Simulation summary

formula, symmetry, case, theory, result
Sr2GaTaO6, Fm-3m, -, r²SCAN, conduction-band effective mass 1.45 m_0
BaNb2WSe6, P-62m, -, HSE06, magnetic moment 0.00 μB/atom
NaIn2, Cmcm, -, PBEsol, calculated density 5.51 g cm⁻³; DOS(EF) 0.23 per eV per atom
HfMoAl, Cmcm, -, "r²SCAN, quasi-harmonic to first order", r2SCAN-calculated average linear thermal expansivity at T = 300 K 6.8 ×10⁻⁶ K⁻¹; r²SCAN mean coefficient of linear thermal expansion (CLTE) between 300 and 1000 K 7.2 ×10⁻⁶ K⁻¹; r2SCAN-calculated mean Grüneisen constant at 300 K 1.46; isochoric temperature derivative of pressure at 300 K from r2SCAN 3.22 MPa/K
ThAs, Fm-3m, -, PBEsol, phonon-limited resistivity along the most conductive direction at 300 K 14.18 μΩ·cm; ratio of the largest to the smallest principal resistivity 1.00; Ziman resistivity ρe-ph at T = 77 K 2.60 μΩ·cm; phonon-limited temperature coefficient of resistivity α (300 K) 0.35 % per K; Drude relaxation time at 300 K 12.3 fs; unscreened plasma energy ħω_p calculated with the PBEsol functional 5.29 eV
Mo3O9·H2O, P1, -, r²SCAN, static dielectric constant ε0 20.0
TlBa2PbO6, R-3, "wavelength: 633, thickness: 200", "PBEsol, from the optical spectrum", "ωp,intra 2.35 eV"
Ag2MnHfSe4, Pm, -, r²SCAN+rVV10, calculated density 7.02 g cm⁻³; energy above the convex hull of competing phases 74 meV per atom; cohesive energy Ec 4.20 eV/atom